{"formula": "tetragonal Sr3HfTi2O9", "sg": "P4/mmm", "case": "uniaxial strain ε = +1.2% along [001]", "xc": "r²SCAN", "average strain perpendicular to the loading direction [%]": -0.248}
{"formula": "trigonal SnGe3", "sg": "P3m1", "case": "uniaxial strain ε = +2.4% along [0001]", "xc": "PBEsol", "average strain perpendicular to the loading direction [%]": -0.419}